{"compound": "CrFe4Rh", "space_group": "F-43m", "method": "r2SCAN", "density of states within about 0.4 eV of the Fermi level [states/eV per atom]": 0.935, "spin polarisation near the Fermi level [%]": 40.77, "largest spin moment on one atom [μB]": 3.208}
{"compound": "Pt₄Pd₅In₄", "space_group": "No. 2", "system": "Ga replacing In, 1 in 8", "method": "HSE06", "density of states within about 0.4 eV of the Fermi level [states/eV per atom]": 0.320}
{"compound": "ScAgGa", "space_group": "No. 187", "method": "r2SCAN", "energy of formation [eV/atom]": -0.5}
{"compound": "Nb2Sn3S6Se4", "space_group": "Cm", "system": "sheet, 1 layer", "method": "LDA", "remark": "doubtful: the gap is so narrow that the bands may be crossed or inverted", "calculated band gap [eV]": 0.0}
{"compound": "Ru3GeSi2", "space_group": "P4/mmm", "system": "(110) surface, 4.2 Å film", "method": "HSE06", "density of states within about 0.2 eV of the Fermi level [states/eV per atom]": 0.342}
{"compound": "VP₂S₆", "space_group": "No. 146", "method": "PET-OMat-S+D3(BJ) (machine-learned potential)", "remark": "without LO-TO splitting", "top optical phonon [cm-1]": 544}
{"compound": "InAlBi2", "space_group": "I-42d", "system": "(110) surface, 9.3 Å film", "method": "HSE06", "electron affinity [eV]": 3.6}
{"compound": "Mo₃CoNi₂Si₃", "space_group": "No. 44", "system": "(010) facet, 4.0 Å film", "method": "LDA", "density of states within about 0.2 eV of the Fermi level [states/eV per atom]": 0.733}
{"compound": "La₈AsP₃Te₄", "space_group": "No. 166", "system": "neutral missing La atom (next to 3 P and 3 Te), 32-atom cell, from the pure elements", "method": "r2SCAN", "defect formation energy [eV]": 3.6}
{"compound": "CsRb₂Ag₃Bi₂", "space_group": "No. 166", "system": "Hg replacing Ag, 1 in 12", "method": "vdW-DF-cx", "remark": "doubtful: it includes the strain energy of another functional's geometry", "substitution energy [eV]": 0.1}
{"compound": "La₃Y₃ScSe₈", "space_group": "No. 166", "system": "neutral Sc-on-Se antisite defect (5-fold site), 30-atom cell, from the pure elements", "method": "r2SCAN+SOC", "remark": "doubtful: it includes the strain energy of another functional's geometry", "defect formation energy [eV]": 4.6}
{"compound": "Sc2NbSi2", "space_group": "P4/mbm", "system": "(100) surface, 13.7 Å film", "method": "HSE06", "work function [eV]": 3.5}
{"compound": "ZrTiSe₃Te", "space_group": "No. 6", "system": "Sb replacing Te (next to 2 Ti and 1 Zr), 1 in 4", "method": "LDA", "density of states within about 0.4 eV of the Fermi level [states/eV per atom]": 0.416}
{"compound": "Pd₈Cu₂In", "space_group": "No. 12", "method": "HSEsol", "density of states within about 0.4 eV of the Fermi level [states/eV per atom]": 0.504}
{"compound": "L12 NbRu₃", "system": "(311) facet, 3.5 Å film", "method": "r2SCAN", "density of states within about 0.2 eV of the Fermi level [states/eV per atom]": 1.440}
{"compound": "AgCu9", "space_group": "P4/m", "system": "(110) surface, 12.2 Å film", "method": "PBEsol", "surface energy [J/m2]": 1.9}